Computed values

- t-Hf0.5Zr0.5O2:Sb (P42/nmc) with 12.5% Sb on the cation sublattice and 3.12% charge-compensating V_O on the O sublattice, fully relaxed Hf14Zr14Sb4O62 supercell, one special quasi-random structure: r2SCAN+rVV10 (remark: not checked against measurements; the tetragonal cell is distorted, and is tetragonal only on average) Hill bulk modulus 194 GPa, Hill shear modulus 68 GPa